- 4H-SiC:Zn (P63mc, [Zn] = 1.3×10²¹ cm⁻³, 2.78% of C sites), periodic array of neutral dopants, site beside 4 Si (hexagonal), at the undoped r2SCAN lattice, site symmetry 3m, no spin-orbit coupling: TASK on r2SCAN geometries (remark: not checked against measurements; another form is close in energy, and other methods may prefer it) theoretical mean energy of the second-lowest minority-spin in-gap impurity band relative to the VBM 1.69 eV, theoretical bottom of the second-lowest minority-spin impurity band in the gap above the valence band edge 1.43 eV, theoretical E_max of the second-lowest minority-spin gap-state band above the VB edge 2.45 eV, filling fraction of the second-lowest in-gap impurity band in the minority-spin channel 80 %, localisation on Zn of the second-lowest minority-spin in-gap impurity band 30 %, projection of the second-lowest minority-spin in-gap impurity band onto the atoms adjacent to Zn 30 %
- hexagonal La2O3 [P-3m1], Mn on La's site, charge 0, spin 2, about C1 symmetry, nucleus: Mn with 4 O at 1.89 to 1.93 Å, part of the defect and with the most spin: PBEsol on HSE06 geometries local spin population from Voronoi analysis 3.609 electrons
- rearranged form of bare monoclinic HfO2(001), then modified (O replaced by 2 F: 2.8 per nm²), recoil ejection of HfF2 from the surface, kick along the outward normal to the group HfF2 as a whole with ligands that it shared with its neighbours, which has 4 Hf-O and 2 F-Hf bonds to the surface and whose Hf lies 1.21 Å below the highest atom, 1.06 nm² cell at 0 K, one trajectory after a recoil of 21.6 eV, the departing fragment being the kicked atoms with any ligands that hung on them, less any that have broken away: r2SCAN molecular dynamics decelerating force on the departing fragment at 13.4 fs 6.45 eV/Å, decelerating force on the departing fragment at 24.27 fs 6.66 eV/Å, decelerating force on the departing fragment at 38.31 fs 6.00 eV/Å, decelerating force on the departing fragment at 55.64 fs 5.29 eV/Å, decelerating force on the departing fragment at 73.23 fs 3.56 eV/Å, decelerating force on the departing fragment at 92.89 fs 2.73 eV/Å
- a-In–Ga–Zn–O with cation ratio In:Ga:Zn = 10:1:1, In atom (bonded to 6 O; 2.72 Å from the defect) at interstitial H (charge -1; as a hydroxyl; nearest metals In at 2.4 Å, In at 2.7 Å, In at 2.8 Å, Ga at 2.9 Å and In at 3.4 Å): HSE06 on r2SCAN geometries (remark: such values missed their lab check, which had only other elements; a learned potential made the glass; the structure isn't a minimum in HSE06; it may ionize in a larger cell; metals trap two of the electrons, and in HSE06 such forms are almost never as stable as charge +1; includes a lasting rearrangement of the glass) indium-115 quadrupolar coupling C_Q -241 MHz